DFT results

Within N12, Ru substituting for Co in inverse Heusler Mn2CoGa [F-43m] (1 in 8) (remark: doubtful: it includes the strain energy of another functional's geometry) is found to have a substitution energy E_sub of 0.31 eV. Nb4Ga2BC [P-31m] was studied in revTPSS (remark: doubtful: it includes the strain energy of another functional's geometry), where its formation energy referenced to the P63/mmc phases of Nb2GaC and Nb2GaB equals -17.02 meV per atom. Gallium-site lithium (Li_Ga) (site 1 of 2) in Al2Ga2SrBa [P4mm] (1 in 8) was studied in PBEsol, where its substitution energy E_sub equals 1.29 eV. A sheet of HgTeCl [P-1] (4 layers) was studied in rVV10, where its CBM effective mass equals 0.14 m_e.